First-principles data

## second transition state in the aqueous cleavage of the Si-H bond of Si(OSiH3)(SiH3)2-H (a cluster model of silicon's native oxide) by water, 3 further explicit waters, in pure water, associative path; at this point: Si-H breaks and H transfer
B3LYP-D4/C-PCM results
Si–H distance to the leaving group: 1.818 angstrom
magnitude of the imaginary wavenumber: 540 1/cm

## gaseous SiHFI⁺, singlet, cation of: fluoroiodosilyl radical
ωB97X-D3(BJ) results
interatomic distance d(Si-H): 1.464 angstrom
interatomic distance d(Si-F): 1.549 angstrom
interatomic distance d(Si-I): 2.279 angstrom
bond angle ∠(F–Si–H): 114 °
bond angle ∠(F–Si–I): 120 °
bond angle ∠(H–Si–I): 126 °

## SiHCl3 + SiH2I2 → SiCl3I + SiH3I ligand-exchange transition state in the gas phase, singlet-state reaction
ωB97X-D3(BJ) results
Si-H distance (breaking bond): 1.60 angstrom
Mayer bond order of the breaking Si–H bond: 0.49
Si-I distance (breaking bond): 2.74 angstrom
Mayer bond order of the breaking Si–I bond: 0.65
bond-forming Si···I distance: 2.74 angstrom
Mayer bond order of the incipient Si···I bond: 0.65

## gas-phase oxidative addition Rh(C2H4)(acac) + SiH4 → RhH(C2H4)(SiH3)(acac), acac: acetylacetonate
ωB97X-D3(BJ) results
remark: the bond is only partly broken in the product
distance in the product between the formerly bonded Si and H atoms: 1.82 angstrom
Si–H Mayer bond order in the product (broken bond): 0.37
r(Rh–Si) for the bond formed in the product: 2.29 angstrom
Rh–Si Mayer bond order in the product (new bond): 0.84
r(Rh–H) for the bond formed in the product: 1.57 angstrom
Rh–H Mayer bond order in the product (new bond): 0.61

## gas-phase activation of SiH4 by Ir(Me-amd)(CO)2 to give the oxidative addition product IrH(Me-amd)(SiH3)(CO)2, Me-amd: N,N'-dimethylacetamidinate
ωB97X-D3(BJ) results
distance in the product between the formerly bonded Si and H atoms: 2.67 angstrom
Si–H Mayer bond order in the product (broken bond): 0.07
r(Ir–Si) for the bond formed in the product: 2.37 angstrom
Ir–Si Mayer bond order in the product (new bond): 0.90
r(Ir–H) for the bond formed in the product: 1.62 angstrom
Ir–H Mayer bond order in the product (new bond): 0.82

## second transition state in the aqueous oxidation of the Si-H bond of Si(OH)-H on an edge of a ten-atom cage cut from silicon and capped with H, as on a (100) face (a cluster model of silicon) by H2O2, 3 further explicit waters, etchant at 1 mol/L, multistep oxidation; at this point: H-O forms, Si-H breaks, O-O breaks and H transfer
B3LYP-D4/C-PCM results
Si–H distance to the leaving group: 1.603 angstrom
magnitude of the imaginary wavenumber: 564 1/cm

## first transition state in the aqueous oxidation of the Si-H bond of Si(SiH3)(OH)2-H (a cluster model of silicon) by H2O2, 3 further explicit waters, etchant at 1 mol/L, multistep oxidation; at this point: Si-O forms and H transfer
B3LYP-D4/C-PCM results
Si–H distance to the leaving group: 1.522 angstrom
magnitude of the imaginary wavenumber: 445 1/cm
d(Si–O) of the forming bond: 1.994 angstrom
∠(forming bond, bond to LG): 178 °

## gaseous SiH(NEt2)2⁺, singlet, cation of: bis(diethylamido)hydridosilicon
ωB97X-D3(BJ) results
silicon–hydrogen distance (centre to ligand): 1.466 angstrom
silicon–nitrogen distance (centre to ligand): 1.648 angstrom
bond angle ∠(H–Si–N): 116 °
N-Si-N bond angle: 128 °

## second transition state in the aqueous cleavage of the Si-H bond of SiH(GeH3)2-H (a cluster model of SiGe) by HF, 3 further explicit waters, etchant at 1 mol/L, associative path; at this point: Si-H breaks and H transfer
B3LYP-D4/C-PCM results
Si–H distance to the leaving group: 1.779 angstrom
magnitude of the imaginary wavenumber: 964 1/cm

## the gas-phase ligand exchange SiHCl3 + AlH3 → SiH2Cl2 + AlH2Cl
ωB97X-D3(BJ) results
Si–H internuclear separation for the new bond in the first-listed product: 1.47 angstrom
Mayer bond order between the newly bonded Si and H atoms in the first product: 0.94
Hirshfeld charge q(Si) in the first product: 0.35 e
interatomic distance R(Al-Cl) of the newly created bond in the second product: 2.10 angstrom
Al-Cl Mayer BO (bond formed, product 2): 1.18
Al Hirshfeld charge (product 2): 0.52 e

## second transition state in the aqueous oxidation of the Si-H bond of Si(OH)3-H by HO2⁻, 3 further explicit waters, etchant at 1 mol/L, multistep oxidation; at this point: H-O forms, Si-H breaks, O-O breaks and H transfer
B3LYP-D4/C-PCM results
Si–H distance to the leaving group: 1.617 angstrom
magnitude of the imaginary wavenumber: 682 1/cm

## entrance-channel complex of the gas-phase Ru(C6H6) + SiH2Cl2 → RuH(SiHCl2)(C6H6) oxidative addition, spin multiplicity 3
ωB97X-V results
r(Si–H) of the scissile bond: 1.47 angstrom
Si-H Mayer bond order (bond broken by the reaction): 0.94
ruthenium–silicon distance for the bond that the reaction forms: 5.27 angstrom
Ru-Si Mayer bond order (bond formed by the reaction): 0.00
ruthenium–hydrogen distance for the bond that the reaction forms: 4.46 angstrom
Ru-H Mayer bond order (bond formed by the reaction): 0.00